Relaxed structures from a DFT study of interstitial O near the interface of SiO2 on the polar faces of 4H-SiC

They can include metastable forms and reference structures, such as a clean host or a free molecule. Learned potentials proposed many of the starting structures, and made any amorphous part.

A periodic cell (C182H16O127Si240), relaxed in HSE06:
565
Lattice="10.6704 11.089 0 -11.524 11.089 0 -0.8096 0.6209 25.9901" pbc="T T T"
C 4.055 4.645 0.51
C 3.625 15.712 0.49
C 3.158 7.637 0.644
C 2.726 18.719 0.632
C 0.963 5.312 0.737
C -4.956 6.863 0.715
C 6.143 6.878 0.712
C -2.835 9.036 0.715
C 8.237 9.078 0.703
C 2.329 10.598 0.748
C -3.569 12.142 0.743
C -6.596 12.728 0.655
C 0.525 16.402 0.729
C 1.881 2.394 0.776
C -1.088 3.069 0.818
C -1.92 6.082 0.824
C 0.177 8.304 0.818
C -5.802 9.821 0.79
C 5.286 9.827 0.839
C -8.79 10.57 0.768
C -0.681 11.211 0.784
C 10.414 11.225 0.782
C 7.524 12.163 0.778
C 1.45 13.483 0.766
C -1.522 14.151 0.801
C -4.501 14.988 0.79
C 6.597 14.977 0.82
C -2.36 17.176 0.805
C -0.265 19.396 0.809
C 4.53 12.713 0.886
Si 2.745 5.862 1.182
Si -7.901 13.996 1.241
Si 2.313 16.943 1.167
Si -6.235 8.09 1.339
Si 1.891 8.841 1.345
Si -4.073 10.332 1.282
Si 7.007 10.361 1.314
Si 3.186 13.999 1.252
Si -5.794 16.23 1.302
Si 5.296 16.217 1.301
Si -3.685 18.44 1.346
Si 1.452 19.917 1.348
Si 0.603 3.592 1.404
Si -2.364 4.333 1.414
Si -3.256 7.327 1.362
Si 4.865 8.095 1.357
Si -1.126 9.508 1.391
Si -7.072 11.05 1.369
Si -10.072 11.763 1.393
Si 1.028 11.764 1.388
Si -4.935 13.272 1.36
Si 0.168 14.679 1.393
Si -2.798 15.423 1.399
Si -0.67 17.689 1.438
Si -1.565 20.612 1.378
Si -0.231 6.597 1.451
Si 4.014 11.019 1.473
Si -1.9 12.463 1.51
Si 9.201 12.472 1.526
Si 6.199 13.291 1.49
C 2.746 5.85 3.134
C 2.318 16.932 3.123
C -3.23 7.325 3.244
C -6.229 8.077 3.222
C 4.869 8.074 3.24
C 1.901 8.818 3.238
C -4.07 10.318 3.199
C 7.024 10.327 3.225
C -7.069 11.041 3.247
C -4.936 13.246 3.244
C -7.907 13.994 3.169
C 3.194 13.986 3.181
C -5.801 16.208 3.202
C 5.291 16.204 3.206
C -3.656 18.423 3.233
C 1.469 19.9 3.235
C 0.616 3.617 3.28
C -2.364 4.367 3.285
C -0.226 6.581 3.302
C -1.105 9.528 3.27
C 4.021 11.022 3.324
C -10.059 11.764 3.271
C 1.038 11.764 3.27
C -1.929 12.484 3.342
C 6.187 13.256 3.338
C 0.188 14.703 3.27
C -2.795 15.455 3.269
C -0.659 17.669 3.291
C -1.536 20.622 3.263
C 9.175 12.488 3.36
Si 2.339 4.133 3.83
Si 4.443 6.344 3.835
Si -4.514 8.577 3.841
Si -6.219 14.483 3.847
Si 1.91 15.217 3.829
Si 4.013 17.435 3.828
Si 1.063 18.165 3.849
Si 0.211 1.903 3.935
Si -0.654 4.854 3.905
Si -3.668 5.601 3.866
Si 1.493 7.081 3.856
Si -1.523 7.81 3.896
Si 6.584 8.58 3.85
Si -7.499 9.312 3.867
Si 3.597 9.298 3.905
Si 0.612 10.033 3.889
Si -2.379 10.757 3.906
Si 8.72 10.761 3.917
Si -5.36 11.523 3.866
Si 5.74 11.523 3.911
Si -8.343 12.274 3.861
Si 2.747 12.271 3.886
Si -0.223 12.99 3.927
Si -3.232 13.73 3.895
Si 7.886 13.736 3.94
Si 4.878 14.487 3.876
Si -1.085 15.94 3.894
Si -4.092 16.695 3.855
Si -1.951 18.904 3.89
Si 0.183 21.121 3.883
C 2.342 4.13 5.739
C 4.45 6.345 5.736
C -4.513 8.57 5.738
C 6.585 8.57 5.747
C -6.214 14.474 5.746
C 1.912 15.218 5.739
C -4.086 16.691 5.747
C 4.021 17.436 5.731
C 1.063 18.165 5.745
C 0.201 1.902 5.806
C -0.656 4.855 5.781
C -3.661 5.599 5.756
C 1.49 7.079 5.751
C -1.518 7.811 5.776
C -7.495 9.308 5.761
C 3.6 9.299 5.788
C 0.617 10.034 5.782
C -2.379 10.759 5.784
C 8.721 10.76 5.794
C -5.358 11.509 5.756
C 5.739 11.508 5.79
C -8.342 12.266 5.762
C 2.75 12.268 5.781
C -0.231 12.99 5.799
C -3.232 13.726 5.773
C 7.877 13.729 5.807
C 4.878 14.476 5.768
C -1.085 15.943 5.772
C -1.944 18.902 5.772
C 0.19 21.122 5.777
Si 0.64 3.633 6.387
Si -2.37 4.37 6.389
Si 2.76 5.847 6.387
Si -0.219 6.584 6.375
Si -3.238 7.332 6.366
Si -6.218 8.071 6.372
Si 4.882 8.066 6.384
Si 1.901 8.799 6.402
Si -1.092 9.536 6.403
Si -4.087 10.281 6.398
Si 7.013 10.279 6.412
Si -7.064 11.029 6.391
Si 4.03 11.027 6.409
Si -10.043 11.76 6.407
Si 1.048 11.761 6.413
Si -1.95 12.488 6.388
Si 9.155 12.487 6.403
Si -4.942 13.23 6.378
Si 6.158 13.233 6.396
Si -7.913 13.985 6.389
Si 3.179 13.987 6.402
Si 0.209 14.722 6.383
Si -2.8 15.455 6.373
Si -5.797 16.203 6.362
Si 5.297 16.207 6.371
Si 2.331 16.937 6.384
Si -0.646 17.671 6.37
Si -3.663 18.421 6.366
Si 1.477 19.889 6.388
Si -1.516 20.624 6.404
C -0.213 6.586 8.249
C -3.238 7.337 8.24
C -2.794 15.449 8.249
C -5.798 16.203 8.244
C -0.639 17.673 8.245
C -3.662 18.424 8.239
C 0.645 3.631 8.262
C -2.367 4.364 8.262
C 2.758 5.845 8.282
C -6.213 8.067 8.266
C 4.886 8.065 8.274
C -9.191 8.798 8.278
C 1.903 8.799 8.288
C -1.089 9.538 8.285
C -4.085 10.283 8.287
C 7.014 10.281 8.298
C -7.063 11.023 8.286
C 4.031 11.023 8.299
C -10.044 11.76 8.294
C 1.048 11.762 8.299
C -1.95 12.482 8.258
C 9.152 12.481 8.269
C -4.945 13.217 8.259
C 6.153 13.219 8.273
C -7.911 13.977 8.285
C 3.183 13.978 8.296
C 0.216 14.72 8.259
C 5.297 16.205 8.251
C 2.331 16.933 8.281
C -1.512 20.626 8.286
Si -1.935 6.12 8.829
Si -1.485 14.196 8.849
Si -4.533 14.948 8.834
Si 6.564 14.951 8.843
Si -2.361 17.206 8.824
Si -1.056 3.108 8.854
Si 1.052 5.349 8.913
Si -4.934 6.835 8.891
Si -7.909 7.567 8.916
Si 3.188 7.567 8.92
Si 0.194 8.303 8.904
Si -2.803 9.049 8.904
Si -5.79 9.786 8.921
Si 5.308 9.785 8.928
Si -8.765 10.523 8.914
Si 2.328 10.525 8.921
Si -11.76 11.267 8.912
Si -0.668 11.268 8.911
Si -3.651 12.009 8.916
Si 7.448 12.009 8.924
Si -6.642 12.742 8.939
Si 4.454 12.743 8.948
Si -9.614 13.492 8.925
Si 1.48 13.492 8.93
Si -7.491 15.699 8.917
Si 3.605 15.7 8.923
Si 0.625 16.437 8.912
Si -5.359 17.921 8.891
Si -0.228 19.39 8.901
Si -3.226 20.135 8.907
C -1.043 3.093 10.711
C -1.935 6.122 10.674
C -1.47 14.181 10.708
C -4.54 14.935 10.683
C 6.556 14.937 10.689
C -2.36 17.209 10.67
C 1.052 5.343 10.819
C -4.93 6.829 10.785
C -7.903 7.566 10.82
C 3.193 7.567 10.821
C 0.191 8.294 10.79
C -2.803 9.045 10.796
C -5.787 9.782 10.823
C 5.31 9.783 10.828
C -8.768 10.522 10.8
C 2.325 10.524 10.805
C -11.763 11.273 10.8
C -0.67 11.274 10.8
C -3.646 12.011 10.824
C 7.453 12.011 10.829
C -9.615 13.498 10.828
C 1.48 13.498 10.832
C -7.485 15.697 10.821
C 3.612 15.698 10.827
C 0.626 16.43 10.819
C -5.357 17.918 10.784
C -0.231 19.382 10.789
C -3.227 20.132 10.798
C -6.643 12.738 10.865
C 4.453 12.74 10.872
Si -2.364 4.354 11.091
Si -2.791 15.442 11.089
Si -5.325 5.092 11.39
Si -0.258 6.561 11.396
Si -3.215 7.299 11.387
Si -9.199 8.797 11.415
Si 1.894 8.798 11.414
Si -1.085 9.542 11.394
Si -4.077 10.279 11.437
Si 7.022 10.278 11.439
Si -10.049 11.763 11.404
Si 1.043 11.764 11.408
Si -4.918 13.252 11.448
Si -5.752 16.18 11.385
Si -0.683 17.648 11.395
Si -3.64 18.386 11.386
Si -1.508 20.63 11.393
Si -1.508 1.425 11.454
Si 0.605 3.621 11.455
Si 2.765 5.842 11.451
Si -6.194 8.058 11.462
Si 4.902 8.059 11.463
Si -7.074 10.996 11.476
Si 4.02 10.998 11.478
Si -1.938 12.514 11.453
Si 6.18 13.253 11.452
Si -7.922 13.989 11.497
Si 3.173 13.99 11.502
Si 0.176 14.71 11.458
Si 2.338 16.931 11.456
C -2.356 4.334 12.813
C -2.783 15.424 12.811
C -5.277 5.076 13.267
C -0.285 6.528 13.294
C -3.195 7.265 13.28
C -9.217 8.791 13.288
C 1.875 8.792 13.282
C -1.082 9.554 13.261
C -4.076 10.277 13.324
C 7.023 10.276 13.325
C -10.043 11.762 13.258
C 1.048 11.764 13.264
C -5.705 16.166 13.262
C -0.709 17.616 13.293
C -3.621 18.354 13.279
C -1.505 20.643 13.259
C -1.511 1.45 13.428
C 0.566 3.623 13.404
C 2.785 5.855 13.354
C -6.174 8.048 13.4
C 4.921 8.051 13.402
C -7.074 10.975 13.397
C 4.018 10.977 13.396
C -1.941 12.539 13.428
C -4.902 13.263 13.377
C 6.197 13.262 13.379
C 0.137 14.712 13.411
C 2.359 16.944 13.361
C -7.94 14.007 13.456
C 3.156 14.007 13.462
Si -0.902 4.789 13.84
Si -3.457 5.432 13.788
Si -1.501 7.81 13.842
Si -1.33 15.878 13.841
Si -3.885 16.522 13.786
Si -1.925 18.899 13.838
Si -2.739 2.878 13.871
Si -6.538 6.291 13.923
Si 4.556 6.293 13.914
Si 1.421 7.068 13.888
Si -10.476 10.042 13.877
Si 0.617 10.041 13.877
Si -2.368 10.771 13.926
Si 8.732 10.772 13.923
Si -3.168 13.967 13.87
Si 0.996 18.157 13.894
Si 0.231 1.869 13.983
Si 2.248 4.191 14.035
Si -4.431 8.522 13.956
Si 6.667 8.522 13.957
Si -7.536 9.208 14.022
Si 3.552 9.212 14.017
Si -5.352 11.515 13.961
Si 5.742 11.513 13.956
Si -8.358 12.231 13.954
Si 2.734 12.232 13.959
Si -0.203 12.958 13.993
Si -6.174 14.5 13.954
Si 4.924 14.497 13.956
Si 1.82 15.281 14.044
C -2.374 4.404 15.128
C -2.805 15.493 15.127
H 1.258 7.14 15.334
H 0.835 18.23 15.341
O 4.791 6.15 15.54
O -1.557 7.94 15.472
O -10.421 10.208 15.52
O 0.666 10.205 15.521
O -1.976 19.027 15.467
O 0.446 1.654 15.64
O -6.296 6.145 15.552
O -4.103 8.558 15.585
O 7.003 8.557 15.586
O -7.756 8.915 15.635
O 3.299 8.937 15.626
O -2.362 10.508 15.556
O 8.742 10.509 15.553
O -5.458 11.527 15.577
O 5.625 11.518 15.57
O -8.561 12.106 15.584
O 2.524 12.109 15.588
O -6.011 14.71 15.584
O 5.091 14.704 15.585
O 1.994 4.469 15.651
O 0 12.737 15.653
O 1.567 15.56 15.662
Si -2.609 8.999 16.121
Si -3.024 20.088 16.116
H -2.39 4.447 16.212
Si -9.984 11.624 16.21
Si 1.102 11.621 16.212
H -2.823 15.533 16.212
Si -6.339 15.995 16.51
Si 4.763 15.982 16.518
H -0.669 1.79 17.001
Si 2.399 5.12 17.086
O 2.43 6.734 17.07
Si -7.993 8.219 17.093
Si 3.078 8.222 17.077
Si -5.302 11.831 17.141
Si 5.802 11.827 17.129
H -1.122 12.84 17.093
Si 1.982 16.203 17.099
O 2.029 17.818 17.086
O -4.066 12.85 17.321
O 7.033 12.857 17.283
O 3.459 15.633 17.403
O -7.644 15.654 17.398
O -5.251 16.355 17.641
O -4.826 5.237 17.66
O 4.567 8.137 17.681
O -2.35 8.943 17.689
O 4.471 12.538 17.737
O -6.631 12.552 17.737
O -2.751 20.029 17.681
O -6.536 8.158 17.773
O 6.084 10.39 17.837
O -9.862 11.479 17.809
O 1.226 11.468 17.812
O -1.05 1.581 17.864
O -5.036 10.399 17.86
O -8.966 9.091 18.039
O -1.501 12.626 17.954
O 2.106 9.075 18.053
O 1.51 4.576 18.322
Si 8.209 13.257 18.316
O 1.102 15.658 18.342
Si -2.913 13.239 18.382
O -2.372 3.788 18.463
O -2.804 14.861 18.493
Si 5.583 9.022 18.552
Si -5.52 9.057 18.631
O -2.15 6.476 18.694
O -2.553 17.559 18.699
Si -2.71 7.979 18.93
Si -9.59 10.295 18.911
Si 1.468 10.284 18.92
Si -3.124 19.062 18.915
O -4.318 8.065 19.046
O -4.736 19.131 18.99
Si -6.963 13.303 19.137
Si 4.142 13.258 19.154
Si -5.638 16.121 19.238
Si -5.21 4.984 19.254
O -8.521 13.695 19.279
O 2.592 13.683 19.318
O 5.087 14.514 19.437
O -6.032 14.569 19.412
Si -2.393 5.064 19.46
Si -2.818 16.152 19.472
Si 1.893 3.707 19.649
O 0.053 9.984 19.627
O -0.32 21.003 19.598
O 7.81 12.548 19.709
Si 1.482 14.791 19.673
H -6.686 17.019 19.712
H 4.403 16.959 19.732
O -3.35 12.557 19.782
O 4.784 9.454 19.864
O -6.249 9.54 19.974
O -3.862 5.199 20.123
O -8.584 10.658 20.148
O -4.292 16.316 20.116
O 0.544 2.993 20.187
O 2.479 10.614 20.162
O 0.128 14.084 20.207
O -2.055 8.575 20.265
O 4.538 12.148 20.252
O -6.554 12.241 20.274
O -2.49 19.679 20.252
O -1.295 4.839 20.616
Si 4.046 10.657 20.607
O -1.73 15.92 20.635
Si -7.035 10.757 20.659
Si -1.011 9.675 20.803
Si -1.397 20.746 20.768
O 2.433 4.663 20.87
O 2.013 15.755 20.896
O 9.374 11.004 21.214
Si 8.324 12.226 21.193
Si -0.504 3.591 21.28
O -1.852 10.967 21.293
Si -2.846 12.248 21.278
Si -0.929 14.676 21.295
O -1.551 2.453 21.717
O -1.966 13.534 21.739
O 0.59 17.796 21.739
O 1.055 6.699 21.776
O -0.239 9.012 22.064
O 4.594 10.469 22.124
O 7.012 11.856 22.067
O -0.671 20.103 22.059
Si 1.657 5.246 22.175
O -6.57 10.673 22.209
O -4.17 12.023 22.207
Si 1.21 16.362 22.176
O 0.414 4.216 22.48
O -0.013 15.313 22.492
Si 0.189 7.637 22.769
Si -0.25 18.727 22.761
Si 5.649 11.477 22.853
Si -5.475 11.528 23.06
O 4.75 12.792 23.1
O -1.132 6.795 23.224
O -1.571 17.887 23.219
O 2.541 5.492 23.508
O 2.048 16.699 23.523
O -6.314 12.654 23.83
O 3.538 14.833 23.994
O 0.695 19.03 24.044
O -2.294 4.486 24.147
O 1.124 7.934 24.062
O 2.149 12.644 24.114
Si 3.643 13.27 24.136
O -2.704 15.552 24.121
O -7.386 14.8 24.248
O -1.352 2.076 24.346
O -6.041 5.983 24.333
O -7.179 8.184 24.287
O -4.441 8.248 24.308
O 3.898 8.169 24.282
O 6.602 8.368 24.293
O -8.735 10.128 24.348
O 2.389 10.123 24.349
O 8.641 10.462 24.348
O -4.938 10.656 24.297
O 6.085 10.821 24.268
O -1.771 13.124 24.345
O -6.438 17.106 24.327
O -2.397 10.381 24.364
O -0.009 11.239 24.372
O -11.123 11.268 24.358
O -8.906 12.685 24.382
Si -1.517 5.892 24.5
Si -1.963 16.977 24.487
Si -7.834 16.276 24.614
Si 3.211 16.275 24.575
Si -5.798 7.511 24.839
Si 5.296 7.547 24.836
Si -8.676 8.571 24.771
Si 2.42 8.571 24.786
Si 7.222 9.802 24.837
Si -7.447 13.299 24.758
Si -3.795 9.676 24.851
Si -9.616 11.337 24.916
Si 1.514 11.352 24.873
Si -1.473 11.631 24.915
Si 9.609 11.67 24.908
Si -2.321 3.146 25.09
Si -2.735 14.216 25.068
O -0.109 5.676 25.317
O -0.557 16.776 25.311
O -2.542 6.791 25.384
O -4.086 13.239 25.357
O 7.003 13.26 25.392
O -3.022 17.853 25.357
O 4.233 12.954 25.587
H 0.984 3.025 25.672
H -0.656 8.877 25.715
H -6.64 10.453 25.688
H 4.421 10.498 25.741
H 0.56 14.115 25.661
H 5.81 15.521 25.719
H -5.278 15.597 25.686
H -1.094 19.972 25.704
